First-principles data

rVV10 predicts that the neutral point defect V_{Se} (site 4 of 4) in HfPt4S2Se8 in #164 (supercell size: 45 atoms) has an average DOS within approximately ±0.4 eV of the Fermi level of 0.230 states/eV per atom.
PBEsol gives Al3NiPt in #156 a volume of 14.7 Å³ per atom.